Calculated properties

| Crystal | Symmetry | System | Functional | Remark | Result |
|---|---|---|---|---|---|
| single manganese atom on the (111) face of gold | - | - | r2SCAN+rVV10 | - | nearest-neighbour distance to Au at the preferred adsorption site 2.58 Å; adsorption height at the most stable site, measured from the clean surface's topmost atom 1.89 Å; q_Bader at the most stable adsorption site 0.85 e; size of the adatom's Hirshfeld spin moment at its lowest-energy binding site 4.84 Bohr magnetons; ΔE(hcp − fcc) 0.002 eV |
| amorphous 1:1:2 indium-gallium-zinc oxide | - | Ga atom (with a share of the trapped electrons; neighbours O at 1.87, 1.90 and 1.90 Å; nearest metal Zn at 2.42 Å; 1.63 Å from the defect) at an O vacancy with one H 3.4 Å away (charge -1; as H on metal; the missing O was bonded to 1 Ga and 3 Zn; the metals nearest to the vacant site are Zn at 1.5 Å, Ga at 1.6 Å, Zn at 2.8 Å, Zn at 3.3 Å and Zn at 3.4 Å) | r²SCAN | such values missed their lab check; a learned potential made the glass; metals trap two of the electrons, and in HSE06 such forms are almost never as stable as charge +1 | ⁷¹Ga C_Q -19.7 MHz; η (EFG) 0.68 |
| As-doped wurtzite Al0.67Sc0.33N (2.08% anion substitution) | - | cell relaxed to zero stress, single Al32Sc16N47As SQS, lowest-energy polarization inversion path found with no imposed uniformity, 48 f.u. | r2SCAN+rVV10 | not checked against measurements | activation barrier for ferroelectric switching 58.8 meV per formula unit |
| monoclinic ZrO2 | - | Hf–Al defect pair (Hf(Zr)–Al(Zr)), charge 0, spin 1/2, about C1 symmetry, nucleus: O with 3 Zr at 2.03 to 2.18 Å, 2.97 Å from the atom with the most spin | r2SCAN on HSE06 geometries | a lower, rearranged state exists; in a test radical the isotropic part was over 25% off the all-electron value | ¹⁷O hyperfine coupling (Axx + Ayy + Azz)/3 -4.67 MHz; electron–nuclear dipolar coupling constant T for ¹⁷O (A∥ = A_iso + 2T) -4.70 MHz |
| In2O3 (Ia-3) with F on 1.04% of the O sites (4.8×10²⁰ cm⁻³) | - | periodic array of neutral dopants, at the undoped r2SCAN lattice, no spin-orbit coupling | TASK on r2SCAN geometries | the same calculation in HSE06 missed its lab check | Fermi level relative to the valence band maximum 3.381 eV; increase in the optical gap ΔEg,opt 0.725 eV; optical effective mass of the conduction electrons 0.346 m_e; unscreened free-carrier plasma energy 1.38 eV |
| YAG (Y3Al5O12) | Ia-3d | interstitial Fe | r2SCAN with HSE06 band edges | a lower state may be missing; less sure for a partly filled d or f shell; an unsure finite-size correction; the host's gap may be too narrow | ε(3+/2+) − Ev 2.16 eV; Ec − ε(3+/2+) 4.09 eV |
| wurtzite AlN | P63mc | Se on N's site, charge 0, spin 1/2, about Cs symmetry, nucleus: Al with 3 N at 1.88 to 1.89 Å, 1 Se at 2.36 Å and 2 Al at 2.62 to 2.64 Å, with the most spin | PBEsol on HSE06 geometries | the isotropic part lacks core polarization | ²⁷Al isotropic hyperfine coupling constant 227 MHz; ²⁷Al anisotropic hyperfine constant b (A∥ = a + 2b) 24.1 MHz |
| Ga-Zn-O in the amorphous phase (Ga:Zn at. ratio 2:1) | - | O atom (bonded to 2 Ga and 1 Zn; 1.97 Å from the defect) at interstitial H (charge -1; as a hydroxyl; nearest metals Ga at 2.4 Å, Ga at 2.5 Å, Ga at 2.6 Å, Ga at 2.8 Å and Zn at 3.0 Å) | LAK on r2SCAN geometries | such values missed their lab check; a learned potential made the glass; metals trap two of the electrons; includes a lasting rearrangement of the glass | ¹⁷O quadrupole coupling C_Q (eQV_zz/h) 4.94 MHz |
| rutile TiO2 | - | Au at the Ti position, μ_tot(q = -1) = 0 μB, μ_tot(q = -2) = 1 μB | DD-r2SCAN | depends on the cell's size; the host also self-traps holes; a lower state was found; such barriers missed their lab check, and real ones can be far lower | hole capture barrier Eb (classical, CCD, initial charge state q = -2) 0.39 eV; activation barrier for capture of a hole at charge -2, Marcus model 0.41 eV |
| diffusion of Mn along the Cu(111)–α-Al2O3(0001) coincidence boundary, Al2O3 being O-terminated | - | surface cell ratio 13:4, misorientation 13.9°, ε1 = -4.2% and ε2 = -4.2% in Al2O3 | r²SCAN | this method missed its lab check; an idealized interface; metastable, as the host can rebuild around the defect | segregation energy relative to the most stable site in bulk Cu (negative = favourable) -2.36 eV |
| orthorhombic PbZrO3 | - | Fe at the Pb position, at the 4g position with 4 O nearest neighbors at 2.50 Å on average | HSE06 | this method missed its lab check on levels | 0–0 transition energy for electron capture starting from charge state +1 2.32 eV; Franck-Condon shift dFC for capture of an electron by a center of charge +1 1.59 eV; mean energy of the phonons coupled to electron capture by a center of charge +1 69 meV; lower bound on the Huang–Rhys factor S for electron capture in charge state +1 23.0; classical ΔEb for nonradiative electron capture at charge +1 0.08 eV |
| hydroxylated α-Al2O3 substrate, (0001) face, bridging OH site density 15.3 nm⁻² | - | reaction O-H* + Mn(iPr-amd)2 → O-Mn(iPr-amd)* + HiPr-amd (first ligand exchange; iPr-amd = N,N'-diisopropylacetamidinato), cell cross-section 1.37 nm² parallel to the surface | r2SCAN+rVV10 | - | bond distance of the new Mn-O bond in the product state 2.17 Å |